DFT results

compound & space group & system & functional & remark & result & lab value \\
\hline
Nb2 Ru9 Ta1 & P$\bar{3}$m1, #164 & - & DFT (PBE) & - & density of states within about 0.4 eV of the Fermi energy 1.098 states/eV per atom & - \\
Pb1 Se1 Sn1 Te1 & R3m, #160 & (11$\bar{2}$0) surface, 8.8 Å thick film & TPSS & doubtful: it includes the strain energy of another functional's geometry & surface energy σ 0.24 J m-2 & - \\
rhombohedral bismuth selenide & - & - & SevenNet-l3i5+D3(BJ) (machine-learned potential) & - & E$_{form}$ -0.41 eV per atom & formation enthalpy -145.5 kJ/mol (298.15 K, selected average of experimental determinations) \\
Al1 As2 In2 Sb1 & P3m1, #156 & (11$\bar{2}$0) surface, 8.7 Å thick film & hybrid DFT (HSE06) & - & ionization potential 5.33 eV & - \\
ScAu2 & I4/mmm & (001) surface, 13.2 Å film & WC & - & theoretical VBM–CBM gap 0.00 eV & - \\
ordered Cs$_{0.75}$Rb$_{1.25}$O & Cm, #8 & - & DFT (LDA) & - & volume per atom 28.4 Å^3/atom & - \\
BeGeAs2 & R3m & Ga substituting for Be, 1 in 7 & DFT (PBE) & - & density of states within about 0.4 eV of the Fermi energy 0.119 states/eV per atom & - \\
chalcopyrite GaP$_{0.5}$As$_{0.5}$ & - & - & DFT (PBEsol) & - & C44 61.16 GPa; Poisson's ratio (Hill) 0.241; empirical Vickers hardness estimate 7.256 GPa; polycrystalline P-wave velocity 5.433 km s⁻¹; transverse acoustic velocity v$_T$ in polycrystalline form 3.172 km s⁻¹; θ$_D$^el 377.7 K & - \\
Pt3NiSi4 & Pm & - & PET-OMat-S (machine-learned potential) & - & G$_{VRH}$ 64.29 GPa; polycrystalline Young's modulus (Hill) 171.3 GPa; Poisson's ratio (Hill) 0.332 & - \\
rock-salt tin selenide & - & (110) surface, 6.4 Å thick film & DFT (PBEsol) & - & electron work function 4.14 eV & SnSe (Pnma): work function 3.9 eV \\
Ag3 K1 Se2 & C2/m, #12 & V$_{Ag}^{×}$ (next to 6 Ag and 3 Se), relative to the pure elements, supercell of 36 atoms & rSCAN & doubtful: it includes the strain energy of another functional's geometry & E$_{form}$ 0.73 eV & - \\
C54 titanium digermanide & - & (001) surface, 11.0 Å thick film & DFT (PBE) & - & electron work function 4.09 eV & - \\